Calculated properties

When triclinic Ti$_2$KCs$_5$O$_7$ in P-1 is calculated with DFT (r2SCAN), the B$_0$ is 34 GPa.
When monoclinic ZnNi$_2$Mn$_3$ in C2/m is calculated with DFT (r2SCAN), the B$_0$ is 126 GPa.
We ran DFT (r2SCAN) on hexagonal Zr$_2$HfO$_3$ in P-62m and found that its B$_0$ is 212 GPa.
When trigonal Hf$_2$Mg$_2$Te$_4$IBr$_3$ in P3m1 is calculated with r2SCAN+rVV10, the B$_0$ is 23 GPa.
We ran DFT (r2SCAN) on Ta9WRe3Ru2 in I4mm and found that its B$_0$ is 267 GPa.
We ran r2SCAN+rVV10 on monoclinic HgAg$_2$SiTeS$_3$ in Cm and found that its B$_0$ is 50 GPa.
When zincblende zinc polonide is calculated with r2SCAN+rVV10, the B$_0$ is 45 GPa.
When monoclinic ordered Cd$_{0.5}$Zn$_{0.5}$As$_2$ in Pc is calculated with r2SCAN+rVV10, the B$_0$ is 57 GPa.
We ran DFT (r2SCAN) on rhombohedral Bi$_6$SeO$_{12}$ in R-3 and found that its B$_0$ is 77 GPa.
When trigonal Zn$_7$Tc$_6$Ca$_2$ in P31m is calculated with DFT (r2SCAN), the B$_0$ is 88 GPa.
We ran DFT (r2SCAN) on La8LuSc5Al2O24 in P-1 and found that its B$_0$ is 167 GPa.
We ran DFT (r2SCAN) on Bi12WMo3Te2O36 in P1 and found that its B$_0$ is 56 GPa.